DFT results

Within r²SCAN, an antimony-on-aluminum substitution in sapphire (aluminum oxide) (lowest-energy configuration for each charge state) (remark: not checked against measurements) is found to have a relaxation volume ΔV_rel of the 0 charge state of 14.5 Å3, a formation energy sensitivity to equibiaxial tensile strain in the (001) plane for the defect with charge 0, ∂E_form/∂ε of -487 meV/% and a slope of defect formation energy vs. axial tensile strain, uniaxial stress in the [100] direction, q = 0 of -172 meV/%.
Within r2SCAN + SOC, hexagonal Zr5CSb3 (P63/mcm) (at the r2SCAN equilibrium geometry) is found to have a (ρ₀λ)_a, constant mean free path of 37.2 ×10⁻¹⁶ Ω m², a ρ₀λ product along c (constant mean free path approximation) of 19.0 ×10⁻¹⁶ Ω m² and a product of bulk resistivity and electron mean free path ρ0λ (constant λ, conductivity averaged over directions) of 28.2 ×10⁻¹⁶ Ω m².
Within ωB97M-V//ωB97X-D3(BJ), gaseous Fe(CO)3(OH2) (name: aquatricarbonyliron) (remark: a ground state's spin is unsure) is found to have an E(cation//cation) − E(cation//neutral) of -0.87 eV and an energy change of the anion on relaxation from the neutral geometry (anion consists of weakly bound fragments) of -0.62 eV.
NH3 on Al/Ir-terminated IrAl(110) was studied in rev-vdW-DF2 (remark: this method missed its lab check on binding energies), where its harmonic free energy of adsorption at 10 Pa and 200 °C equals 0.21 eV, its harmonic free energy of adsorption at 10 Pa and 300 °C equals 0.43 eV and its harmonic free energy of adsorption at 10 Pa and 400 °C equals 0.65 eV.
aqueous-phase scission of the germanium–tin bond in Ge(OH)3-SnH3 (a molecular model for GeSn) by the OH⁻ ion (3 additional explicit H₂O, etchant at 1 mol L⁻¹, associative reaction path) was studied in r2SCAN-D4/SMD//B3LYP-D4 (remark: this method missed its lab check), where its ΔG‡(25 °C, largest rise from reactants or any earlier minimum) equals 56.9 kJ mol⁻¹ and its log10 of the reaction rate per bond in 1/s from the Eyring equation at 25 °C with 1 M etchant equals 2.8.
Within optB88-vdW//rev-vdW-DF2, Ru(dmbd)(CO)3 adsorbed on Ru(0001) precovered with 7.5 O per nm² (1.59 nm² cell, dmbd: 2,3-dimethylbutadiene) (remark: the same calculation in rev-vdW-DF2 missed its lab check on clean surfaces; an adsorbed state may be short-lived) is found to have an adsorption energy ΔE_ads (exothermic negative) of -2.32 eV.
P63mc 4H-SiC with 1.56% substitution of C by Sn (7.6×10²⁰ cm⁻³) (neutral dopant in a periodic supercell, hexagonal site with 4 Si neighbors, undoped r2SCAN lattice parameters, 3m site symmetry, without SOC) was studied in HSE06 on r2SCAN geometries (remark: not checked against measurements; another form is close in energy, and other methods may prefer it), where its energy shift of the top of the valence band on doping, with the cores of the host atoms lined up equals -0.147 eV, its VBM spectral weight equals 80 %, its percentage contribution of tin to the valence band maximum (VBM) equals 1.7 %, its CBM shift upon doping, with host-core alignment equals -0.039 eV, its unfolded weight at the conduction band edge Ec equals 93 % and its Sn contribution to the conduction band minimum equals 2.3 %.
Within harmonic transition-state theory on rev-vdW-DF2, the dissociation step BO(a) → B(a) + O(a) on CsCl-type RuSi(110) terminated by both Ru and Si (remark: this method missed its lab check on barriers; the surface itself rearranges) is found to have a log10(k1/s⁻¹), forward step, T = 200 °C of -12.3, a log10(k1/s⁻¹), forward step, T = 300 °C of -8.1, a log10(k1/s⁻¹), forward step, T = 400 °C of -5.2 and a base-10 logarithm of the per-site reverse rate constant in s⁻¹ at 300 °C and unit coverages of 4.3.
HCl on clean β-Mo2N(001) (not dissociated, surface concentration 0.69E14 cm-2) was studied in vdW-DF2 (remark: the same calculation in r2SCAN+rVV10 missed its lab check; the surface is metastable, as it has a lower form; at best metastable, as a reacted form is lower in r2SCAN+rVV10), where its adsorbate binding energy Eb (more negative = stronger binding) equals -0.31 eV.
the gas-phase electron-impact dissociative ionization CuCl(PH3) + e⁻ → PH3⁺ + CuCl + 2e⁻ was studied in CCSD(T)//ωB97X-D3(BJ) (remark: not checked against measurements), where its thermochemical threshold at 0 K equals 11.66 eV.
Within HSE06 on r2SCAN+rVV10 geometries, substitutional Hf on the Al site at the 180° domain wall lying in the (10-10) plane of wurtzite AlN (zigzag polarity inversion boundary (IDB*), -2% biaxial strain normal to [0001], defect charge +1 e, one defect for every 92 Å² of boundary) (remark: not checked against measurements; uncorrected for its images' field, which can attract the wall) is found to have an E_bind (defect–wall, positive when attractive) of 0.020 eV and an energy difference between the two domains (absolute value) of 0.000 eV.
Within RPBE on r2SCAN geometries, the recoil ejection of Cl from the surface of initially clean TiN(100) surface with Cl added to a coverage of 2.8 × 10¹⁴ cm⁻² (outermost Cl coordinated to 1 Ti of the surface, kicked straight out along the normal, lateral cell area 0.71 nm², 0 K) (remark: not checked against measurements) is found to have an unrelaxed removal energy of neutral Cl (all atoms fixed) of 3.97 eV.
Within scalar-relativistic r2SCAN, a pair of neutral Cr and Sb atoms in vacuum (lowest electronic state found, interaction energy divided by the bare nuclear Coulomb repulsion) (remark: not checked against measurements) is found to have a screening function at an interatomic distance of 0.7 Å of 0.0246, a screening function at an interatomic distance of 0.8 Å of 0.0175, a screening function at an interatomic distance of 0.9 Å of 0.0128, a screening function at an interatomic distance of 1 Å of 0.00946, a screening function at an interatomic distance of 1.1 Å of 0.00691 and a screening function at an interatomic distance of 1.2 Å of 0.00494.
cubic rhodium aluminide (Pm-3m) was studied in r²SCAN (remark: not checked against measurements), where its bulk Sharvin conductance per unit area in the [10-1] direction at 300 K equals 0.412 ×10¹⁵ S/m².
The sulfur–vacancy pair (V_Si–S_Si) in diamond cubic silicon (Fd-3m) (charge +1, spin 1/2, about Cs symmetry, nucleus: S with 3 Si at 2.31 to 2.32 Å, part of the defect, 4.03 Å from the atom with the most spin) was studied in HSE (remark: rough, as it's sensitive to the k-mesh; the isotropic part lacks core polarization), where its A_iso(³³S) equals 1.77 MHz and its uniaxial hyperfine constant (A∥ − a)/2 of sulfur-33 equals 0.30 MHz.
the aqueous cleavage of the Ga-As bond of GaCl2(H2O)-AsH2 (a cluster model of GaAs) by HBr (3 further explicit waters, etchant at 1 mol/L, its parts already together, a path on which the metal first binds the new group) was studied in ωB97M-V/SMD//B3LYP-D4 (remark: this method missed its lab check; the metal has fewer neighbors than in many solids, so may react far more easily than its film; the metal may hold too few waters; ωB97M-V's barriers on metals are below measured ones), where its ΔG‡(25 °C, largest rise from reactants or any earlier minimum) equals 47.2 kJ mol⁻¹ and its log10 k (Eyring, per bond, k in s⁻¹, 25 °C, 1 M preassociated etchant) equals 4.5.
Within scalar-relativistic r2SCAN, a pair of neutral He and V atoms in vacuum (classical trajectories on the repulsive branch of the lowest potential curve found, V impinging on stationary He, laboratory impact energy) (remark: not checked against measurements) is found to have a nuclear contribution to the stopping cross section at 1373 eV of 229 eV Å², a nuclear contribution to the stopping cross section at 4118 eV of 319 eV Å², a nuclear contribution to the stopping cross section at 13727 eV of 404 eV Å² and a nuclear contribution to the stopping cross section at 41181 eV of 389 eV Å².
a dangling bond of N3≡Ga• type near the GaN(1-100)/SiO2 interface (d_int = 0.6 Å (in GaN, from interface #1)) was studied in HSE (remark: one site in one model; this method failed its lab check on Si and SiC), where its Hubbard U of the defect level, U_eff, with q = 0 as the middle charge state equals 0.89 eV.
loss of O⁻ from gaseous VOF3⁻ to give VF3 was studied in ωB97M-V//ωB97X-D3(BJ) (remark: not checked against measurements; unsure, as CCSD(T) disagrees), where its 0 K dissociation energy equals 6.67 eV.
Within LAK + Boltzmann transport, C/Rh(110) (fcc) with one C adatom per cell (surface cell area 123 Å²) (remark: the same calculation in r2SCAN missed its lab check) is found to have a diffuse scattering fraction 1 - p (0 for specular scattering) of 0.626, a (ρ_film − ρ0)·t/2 for a thick film with two identical surfaces, averaged over current directions of 3.72 μΩ cm nm, a surface-scattering contribution to the resistivity–thickness product per surface, thick-film limit, current along [1-10] of 3.18 μΩ cm nm, a surface-scattering contribution to the resistivity–thickness product per surface, thick-film limit, current along [001] of 4.26 μΩ cm nm, a diffuse scattering cross section per defect of 12.7 Å² and an increase in ρt over the clean surface, normalized to 1 defect per nm² of 0.75 μΩ cm nm.
Within RPBE on r2SCAN geometries, an Al atom dissolved interstitially in amorphous Ni55W45 (starting positions at the largest voids, after relaxation, mean over sites) (remark: not checked against measurements; a learned potential made the glass) is found to have a solution energy referenced to bulk Al of -0.48 eV.
Within HSE, an interstitial magnesium atom in monoclinic tungsten(VI) oxide (P21/c) (remark: a lower state may be missing; a further charge may be stable; this method missed its lab check) is found to have an upper limit of the stable charge-state range of 2 e and a lower limit of the stable charge states of 0.00 e.
Within PBE0-D3(BJ)/SMD//B3LYP-D4, the aqueous cleavage of the Ge-S bond of Ge(OH)3-SGeH3 (a cluster model of sulfur-passivated germanium) by H3PO4 (etchant conc. 1 M, 3 added explicit waters, 2nd alternate to the lowest path located, associative type) (remark: this method missed its lab check) is found to have a ΔG‡(25 °C, largest rise from reactants or any earlier minimum) of 93.2 kJ mol⁻¹.
Within HISS, a C dangling bond (backed by three Si) near the interface of nitrided SiO2 on 4H-SiC(11-20) (0.8 Å into the 4H-SiC from interface 1) (remark: one site in one model; the same calculation in HSE06 failed its lab check) is found to have a Hubbard U of the defect level, U_eff, with q = 0 as the middle charge state of 2.41 eV.
MoO2Br2 adsorbed on Mo(110) already carrying 10.7 H adatoms per square nanometre (supercell area of 1.12 nm²) was studied in rev-vdW-DF2 (remark: this method missed its lab check on clean surfaces; it may split as it lands), where its adsorption energy ΔE_ads (exothermic negative) equals -4.37 eV and its ΔE_ads relative to the clean surface (positive = weaker adsorption) equals 1.06 eV.
Within r2SCAN+rVV10, the 180° domain wall on (11-20) in wurtzite SiC (the armchair inversion boundary, at -2% biaxial strain across the polar axis) (remark: this method missed its lab check) is found to have an expansion normal to the domain wall of 3 pm.
Within scalar-relativistic r2SCAN, a pair of neutral K and Cu atoms in vacuum (putative electronic ground state) is found to have a gap from the lowest to the next electron configuration found with the atoms 0.35 Å apart of 0.96 eV, a gap from the lowest to the next electron configuration found with the atoms 0.4 Å apart of 0.49 eV and a gap from the lowest to the next electron configuration found with the atoms 0.6 Å apart of 0.23 eV.
Interstitial F next to interstitial H in monoclinic HfO2 (P21/c) (charge 0, C1 symmetry, local vibrational mode: the 2nd highest of 2, a bend or wag of H across its bond to O) was studied in r²SCAN, where its ¹⁶O → ¹⁸O isotope shift of the harmonic frequency for an O atom 0.97 Å from the defect H atom equals -5.1 cm^-1.
12.5 cat.% La + 6.25 cat.% Si co-doped tetragonal ZrO2 (P42/nmc) with compensating O vacancies on 3.12% of O sites (relaxed lattice parameters and positions (zero stress), one Zr26La4Si2O62 SQS, no configurational averaging) was studied in HSE06 on r2SCAN+rVV10 geometries (remark: not checked against measurements; the tetragonal cell is distorted, and is tetragonal only on average), where its computed bandgap energy (counting any defect levels) equals 5.33 eV.
Within transition-state theory on rev-vdW-DF2//r2SCAN+rVV10, the reaction Si2H6(g) → SiH3* + SiH3* (dissociative adsorption) at the two atoms of one dimer (bare Si and bare Si) on otherwise H-covered Si(001)-2×1, with one Sn atom just under the site (2.36 nm² cell) (remark: r2SCAN+rVV10 missed its lab check on barriers) is found to have a lg(r/s⁻¹) per free surface site, gas → TS, 1 Torr, 400 °C of 0.9, a lg(r/s⁻¹) per free surface site, gas → TS, 1 Torr, 600 °C of 1.2, a lg(r/s⁻¹) per free surface site, gas → TS, 1 Torr, 800 °C of 1.5, a lg(r/s⁻¹) per free surface site, gas → TS, 1 Torr, 1000 °C of 1.7, a log10 k (s⁻¹) for barrier crossing from the adsorbed state, 400 °C of 8.8 and a log10 k (s⁻¹) for barrier crossing from the adsorbed state, 600 °C of 9.7.
(Zn, Ti)-codoped w-GaN with Zn on 8.33% and Ti on 8.33% of cation sites (unstressed single-domain crystal, disorder represented by a single Ga40Zn4Ti4N48 quasirandom cell) was studied in r2SCAN+rVV10 (remark: not checked against measurements), where its stiffness coefficient C11 equals 338 GPa, its stiffness coefficient C12 equals 139 GPa, its stiffness coefficient C13 equals 107 GPa, its stiffness coefficient C33 equals 356 GPa and its stiffness coefficient C44 equals 87 GPa.
gaseous MoO(OSi(CH3)(OSiH3)2)F3 was studied in ωB97X-D3(BJ), where its μ_tot equals 4.00 D.